DFT results

r2SCAN+rVV10 run on α-cristobalite SiO2(101) with 2.4 OSiMe3 and 2.4 OH per nm², etch step (*O)Si(CH3)3 + SF4(g) → (*O)SiF(CH3)2 + CH3(SF3)(g) (SF4 replacing CH3), 1.63 nm² cell finished: r(Si-F) at the TS, bond formed = 1.85 angstrom, r(C-S) at the TS, bond formed = 2.24 angstrom, fluorine-sulfur distance in the transition-state geometry, for the bond that breaks = 2.13 angstrom, silicon-carbon distance in the transition-state geometry, for the bond that breaks = 2.22 angstrom, lower-bound estimate of the imaginary harmonic frequency at the transition state = 299 cm-1
r2SCAN+rVV10 run on (2×1)-reconstructed Si(100) surface with each dimer atom capped by a single Cl, etch step (*Si)2(*SiCl)Si• + CHF3(g) → (*Si)2(*SiCl)SiF + CHF2(g) (the dangling bond taking F from CHF3), computational cell spanning 1.18 nm² in the surface plane finished: Si-F distance at the transition state (a bond that the reaction forms) = 1.92 Å, fluorine–carbon separation in the transition state for the bond that breaks = 1.70 angstrom, TS imag. freq. (lower limit) = 631 cm-1